{"formula": "Ag16MgBe7Si8Te32", "sg": "I-4", "xc": "HSEsol", "formation energy per atom [eV per atom]": -0.3}
{"formula": "Ti2GeSi", "sg": "P2_1/m, monoclinic", "xc": "r2SCAN meta-GGA", "formation energy per atom [eV per atom]": -0.7}
{"formula": "MnGa2", "sg": "P-1", "xc": "r2SCAN meta-GGA", "formation energy per atom [eV per atom]": -0.1}
{"formula": "Pd3Bi2Te2", "sg": "C2/m, monoclinic", "xc": "r2SCAN meta-GGA", "formation energy per atom [eV per atom]": -0.3}
{"formula": "K3NaSn3Se8", "sg": "P4/nbm", "xc": "r2SCAN meta-GGA", "formation energy per atom [eV per atom]": -0.9}
{"formula": "Sc3Te", "sg": "Cmcm", "xc": "r2SCAN+rVV10", "formation energy per atom [eV per atom]": -0.7}
{"formula": "Mg4Se3S", "sg": "R3m, rhombohedral", "xc": "r2SCAN+rVV10", "formation energy per atom [eV per atom]": -1.5}
{"formula": "Er5GaS4", "sg": "I4/m, tetragonal", "xc": "r2SCAN+rVV10", "formation energy per atom [eV per atom]": -2.0}
{"formula": "La4MgSi3O13", "sg": "P6_3, hexagonal", "xc": "r2SCAN meta-GGA", "formation energy per atom [eV per atom]": -3.5}
{"formula": "Mg8AlSn7As16", "sg": "I-4", "xc": "HSEsol", "formation energy per atom [eV per atom]": -0.4}
{"formula": "BiFeSb14Te24", "sg": "Cm", "xc": "r2SCAN+rVV10", "formation energy per atom [eV per atom]": -0.1}
{"formula": "Sc5AsSe5", "sg": "C2/m, monoclinic", "xc": "r2SCAN meta-GGA", "formation energy per atom [eV per atom]": -1.9}
{"formula": "OsCu63", "sg": "Fm-3m", "xc": "r2SCAN meta-GGA", "formation energy per atom [eV per atom]": 0.0}
{"formula": "K2NaAlAs2", "sg": "Ibam", "xc": "PBE0", "formation energy per atom [eV per atom]": -0.7}
{"formula": "Sc16Cu32Ga15Ge", "sg": "Im-3m, cubic", "xc": "r2SCAN meta-GGA", "formation energy per atom [eV per atom]": -0.4}
{"formula": "Cu5O2(AsO4)2", "sg": "P-1", "xc": "r2SCAN+U", "formation energy per atom [eV per atom]": -1.1}
{"formula": "Cd8Se7S", "sg": "F-43m, cubic", "xc": "r2SCAN meta-GGA", "formation energy per atom [eV per atom]": -0.8}
{"formula": "Pd3Te2", "sg": "Cmcm, orthorhombic", "xc": "r2SCAN meta-GGA", "formation energy per atom [eV per atom]": -0.3}
{"formula": "ZnWO4", "sg": "P2/c", "xc": "DFT (PBEsol)", "formation energy per atom [eV per atom]": -2.0, "experiment": "formation enthalpy = -2.12 eV/atom (298 K)"}
{"formula": "Pa15SnN16", "sg": "Im-3m, cubic", "xc": "DFT (PBEsol)", "formation energy per atom [eV per atom]": -1.6}
{"formula": "NASICON-type PbTi4(PO4)6", "xc": "r2SCAN+rVV10", "formation energy per atom [eV per atom]": -2.8}
{"formula": "CoSnF6", "sg": "R-3, rhombohedral", "xc": "r2SCAN+U", "formation energy per atom [eV per atom]": -2.6}
{"formula": "Pd5SbSe", "sg": "P4/mmm, tetragonal", "xc": "r2SCAN meta-GGA", "formation energy per atom [eV per atom]": -0.3}
{"formula": "Mg7CdTa16O48", "sg": "Fmmm", "xc": "HSE06 hybrid DFT", "formation energy per atom [eV per atom]": -2.9}
{"formula": "KTaB2O6", "sg": "Pmn21", "xc": "r2SCAN meta-GGA", "formation energy per atom [eV per atom]": -2.8}
{"formula": "β-tungsten diphosphide", "case": "without spin polarization", "xc": "r2SCAN+rVV10", "formation energy per atom [eV per atom]": -0.4}
{"formula": "double perovskite Sr2NiUO6", "xc": "HSEsol", "formation energy per atom [eV per atom]": -3.0}
{"formula": "LaAu4Zn2", "sg": "I4/mmm, tetragonal", "xc": "r2SCAN meta-GGA", "formation energy per atom [eV per atom]": -0.6}
{"formula": "TiNb2N4", "sg": "Cmcm", "xc": "r2SCAN meta-GGA", "formation energy per atom [eV per atom]": -1.3}
{"formula": "Ti16B", "sg": "P-3m1, trigonal", "case": "without spin polarization", "xc": "r2SCAN meta-GGA", "formation energy per atom [eV per atom]": 0.0}
{"formula": "MoMn3B4", "sg": "Pm, monoclinic", "xc": "r2SCAN meta-GGA", "formation energy per atom [eV per atom]": -0.5}
{"formula": "HeTi6Cr6As6", "sg": "Amm2, orthorhombic", "case": "without spin polarization", "xc": "r2SCAN meta-GGA", "formation energy per atom [eV per atom]": -0.4}